Crystal & Space group & Theory & Remark & Result \\
\hline
GeSiON$_{2}$ & P2$_{1}$ & DFT-r2SCAN & signs depend on the cell's orientation & e$_{14}$ component of the piezoelectric stress tensor 0.05 C/m2; e$_{16}$ component of the piezoelectric stress tensor -0.19 C/m2; e$_{21}$ component of the piezoelectric stress tensor -0.16 C/m2; e$_{22}$ component of the piezoelectric stress tensor 0.34 C/m2; e$_{23}$ component of the piezoelectric stress tensor -0.02 C/m2; e$_{25}$ component of the piezoelectric stress tensor 0.07 C/m2 \\
SnZn$_{2}$GeN$_{4}$ & Pmn2$_{1}$ & DFT-r2SCAN & signs depend on the cell's orientation & e$_{15}$ component of the piezoelectric stress tensor -0.35 C/m2; e$_{24}$ component of the piezoelectric stress tensor -0.35 C/m2; e$_{31}$ component of the piezoelectric stress tensor -0.49 C/m2; e$_{32}$ component of the piezoelectric stress tensor -0.49 C/m2; e$_{33}$ component of the piezoelectric stress tensor 0.83 C/m2 \\
ZnCd$_{4}$Se$_{5}$ & R3m & r2SCAN+rVV10 and r2SCAN & signs depend on the cell's orientation & e$_{15}$ component of the piezoelectric stress tensor -0.12 C/m2; e$_{22}$ component of the piezoelectric stress tensor -0.13 C/m2; e$_{31}$ component of the piezoelectric stress tensor -0.12 C/m2; e$_{33}$ component of the piezoelectric stress tensor 0.20 C/m2 \\
MgCu$_{2}$SiTe$_{3}$S & Cm & r2SCAN+rVV10 and r2SCAN & signs depend on the cell's orientation & e$_{11}$ component of the piezoelectric stress tensor -0.05 C/m2; e$_{12}$ component of the piezoelectric stress tensor 0.00 C/m2; e$_{13}$ component of the piezoelectric stress tensor 0.00 C/m2; e$_{15}$ component of the piezoelectric stress tensor -0.02 C/m2; e$_{24}$ component of the piezoelectric stress tensor 0.13 C/m2; e$_{26}$ component of the piezoelectric stress tensor 0.06 C/m2 \\
InB$_{3}$O$_{6}$ & C2 & DFT-r2SCAN & signs depend on the cell's orientation & e$_{34}$ component of the piezoelectric stress tensor -0.01 C/m2; e$_{36}$ component of the piezoelectric stress tensor -0.27 C/m2 \\
Al$_{3}$InN$_{4}$ & Cm & DFT-r2SCAN & signs depend on the cell's orientation & e$_{11}$ component of the piezoelectric stress tensor 0.46 C/m2; e$_{12}$ component of the piezoelectric stress tensor -0.37 C/m2; e$_{13}$ component of the piezoelectric stress tensor -0.11 C/m2; e$_{15}$ component of the piezoelectric stress tensor 0.80 C/m2; e$_{24}$ component of the piezoelectric stress tensor -0.45 C/m2; e$_{26}$ component of the piezoelectric stress tensor -0.19 C/m2 \\
Sc$_{2}$Cu$_{2}$O$_{5}$ & Pna2$_{1}$ & r2SCAN and HSE06 & signs depend on the cell's orientation & e$_{15}$ component of the piezoelectric stress tensor -0.01 C/m2; e$_{24}$ component of the piezoelectric stress tensor 0.00 C/m2; e$_{31}$ component of the piezoelectric stress tensor -0.13 C/m2; e$_{32}$ component of the piezoelectric stress tensor -0.06 C/m2; e$_{33}$ component of the piezoelectric stress tensor -0.05 C/m2 \\
β-La2WO6 & P212121 & DFT-r2SCAN & signs depend on the cell's orientation & e$_{14}$ component of the piezoelectric stress tensor -0.38 C/m2; e$_{25}$ component of the piezoelectric stress tensor -0.55 C/m2; e$_{36}$ component of the piezoelectric stress tensor 0.39 C/m2 \\
BeSiP2 & I-42d & DFT-r2SCAN & signs depend on the cell's orientation & e$_{14}$ component of the piezoelectric stress tensor -0.18 C/m2; e$_{36}$ component of the piezoelectric stress tensor -0.15 C/m2 \\
ZrPdSn & F-43m & DFT-r2SCAN & signs depend on the cell's orientation & e$_{14}$ component of the piezoelectric stress tensor 0.11 C/m2 \\
Sn$_{2}$BaO$_{3}$ & C2 & DFT-r2SCAN & signs depend on the cell's orientation & e$_{34}$ component of the piezoelectric stress tensor 0.16 C/m2; e$_{36}$ component of the piezoelectric stress tensor 0.00 C/m2 \\
BeLiKF$_{4}$ & P6$_{3}$ & DFT-r2SCAN & signs depend on the cell's orientation & e$_{14}$ component of the piezoelectric stress tensor 0.03 C/m2; e$_{15}$ component of the piezoelectric stress tensor 0.06 C/m2; e$_{31}$ component of the piezoelectric stress tensor 0.06 C/m2; e$_{33}$ component of the piezoelectric stress tensor -0.21 C/m2 \\